Computed values

formula, case, theory, remark, "O K-edge XANES peak height (absolute cross section, peak 1 of 4) [Mb]", O K-edge XAS peak cross-section (peak 2 of 4) [Mb], O K-edge XANES intensity at the top of peak 3 of 4 (as a cross section) [Mb], σ_abs at the 4th of 4 O K-edge maxima [Mb]
amorphous InGaZnO4 (cooled at 3 K/ps), "O atom (neighbours In at 2.09 Å (which has 4 O), In at 2.16 Å (6 O), In at 2.17 Å (6 O), In at 2.39 Å (6 O)), defect-free, quenched sample 3, 1 eV broadening, energy scale calibrated to ZnO's measured peak", r²SCAN with a full core hole, not checked against measurements; a learned potential made the glass, 0.89, 0.84, 0.84, 0.37